Computed values

In experiments on GaO(OH) (orthorhombic, Pnma), the density is 5.23 g/cm³ (298 K). DFT-r2SCAN predicts that GaO(OH) in I4₁md has a ρ of 4.58 g/cc, an E_hull (compound itself excluded from the hull) of 99 meV per atom and an energy of cohesion of 4.34 eV atom⁻¹.

DFT-r2SCAN gives Ba₂HfWO₆ in Fm3̄m a ρ of 8.72 g/cc, an E_hull (compound itself excluded from the hull) of 96 meV per atom, an energy of cohesion of 6.64 eV atom⁻¹ and a density of states at the Fermi level of 0.26 per eV per atom.

r²SCAN+rVV10 gives Rb₂LiRhBr₆ in Fm3̄m a ρ of 4.51 g/cc, an E_hull (compound itself excluded from the hull) of 46 meV per atom and an energy of cohesion of 3.15 eV atom⁻¹.

As measured, Mg2Sn (Fm-3m) has a density of 3.53 g/cm³ (298 K). DFT-PBE gives Mg2Sn in P-62m a ρ of 3.88 g/cc, an energy of cohesion of 2.17 eV atom⁻¹ and a density of states at the Fermi level of 0.37 per eV per atom.

DFT-r2SCAN predicts that CsVN₂ in Fd3̄m has a ρ of 4.89 g/cc, an E_hull (compound itself excluded from the hull) of -200 meV per atom and an energy of cohesion of 4.69 eV atom⁻¹.

r²SCAN+U predicts that NaV₄O₁₀ in P2₁/c has a ρ of 3.37 g/cc and an E_hull (compound itself excluded from the hull) of 12 meV per atom.

DFT-r2SCAN predicts that YScSe₃ in Pnma has a ρ of 5.07 g/cc, an E_hull (compound itself excluded from the hull) of 22 meV per atom and an energy of cohesion of 5.21 eV atom⁻¹.

r²SCAN+U gives CoRuF₆ in R3̄ a ρ of 4.56 g/cc and an E_hull (compound itself excluded from the hull) of -37 meV per atom.